Q: What does DFT-r2SCAN give for Pb2 Ru1 (space group I4/mcm, No. 140)?
A: The lowest ω_opt(Γ) (< 0 if imaginary) is 45.58 cm^-1.

Task: estimate the DFT-r2SCAN result for As1 Ca2 Cl1 (space group P4/mmm, No. 123).
Answer: lowest ω_opt(Γ) (< 0 if imaginary) 88.25 cm^-1

Task: estimate the DFT-PBEsol result for C5 Nb2 Si3 (space group R3m, No. 160).
Answer: lowest ω_opt(Γ) (< 0 if imaginary) -35.64 cm^-1

Q: What does DFT-r2SCAN give for Al3 Cu1 N2 S2 (space group P-4m2, No. 115) (remark: doubtful)?
A: The lowest ω_opt(Γ) (< 0 if imaginary) is 88.28 cm^-1.

Q: What does MACE-MPA-0 (machine-learned potential) give for As1 N1 Y2 (space group P4/mmm, No. 123) (pressurized to 5 GPa)?
A: The lowest ω_opt(Γ) (< 0 if imaginary) is -213.6 cm^-1.

Q: What does SevenNet-l3i5 (machine-learned potential) give for MgYPdAu (space group F-43m)?
A: The lowest ω_opt(Γ) (< 0 if imaginary) is 56.72 cm^-1.

Task: estimate the DFT (LDA) result for Au1 Ir1 O2 (space group P63/mmc, No. 194).
Answer: lowest ω_opt(Γ) (< 0 if imaginary) 27.46 cm^-1

Task: estimate the DFT-r2SCAN result for CdZn4Se4Te (space group R3m) (at 1.5 GPa).
Answer: lowest ω_opt(Γ) (< 0 if imaginary) 23.64 cm^-1

Task: estimate the DFT-r2SCAN result for In1 P1 S3 Se1 (space group P1, No. 1) (+1.5% axial strain in the [001] direction).
Answer: lowest ω_opt(Γ) (< 0 if imaginary) 63.89 cm^-1, average ε_∞ 5.376 and directionally averaged long-wavelength refractive index 2.318

Task: estimate the PET-OMAD-S (machine-learned potential) result for CaRh2GeP (space group I4mm).
Answer: lowest ω_opt(Γ) (< 0 if imaginary) 139.6 cm^-1

Task: estimate the DFT-HSE06 result for Cd1 I4 Li2 (space group C2/m, No. 12).
Answer: lowest ω_opt(Γ) (< 0 if imaginary) 30.79 cm^-1

Task: estimate the DFT-PBEsol result for Al4 Nb3 Ta1 V4 (space group Pmm2, No. 25) (biaxially strained by +0.5% in the (001) plane).
Answer: lowest ω_opt(Γ) (< 0 if imaginary) 82.50 cm^-1

Task: estimate the DFT-PBEsol result for Pb2 Pt1 (space group Fm-3m, No. 225).
Answer: lowest ω_opt(Γ) (< 0 if imaginary) 95.39 cm^-1

Q: What does DFT-PBEsol give for Ge2 Mo1 Si2 Ti1 (space group Amm2, No. 38) (-2% axial strain in the [001] direction)?
A: The lowest ω_opt(Γ) (< 0 if imaginary) is 134.8 cm^-1.

Task: estimate the SevenNet-l3i5+D3(BJ) (machine-learned potential) result for wurtzite BeS (biaxially strained by +0.75% in the (11-20) plane).
Answer: lowest ω_opt(Γ) (< 0 if imaginary) 147.9 cm^-1

Q: What does DFT-HSE06 give for Ag2 Au1 (space group I4/mmm, No. 139) ((001) biaxial strain, ε_∥ = +3%, ε_⊥ = 0)?
A: The lowest ω_opt(Γ) (< 0 if imaginary) is 69.35 cm^-1.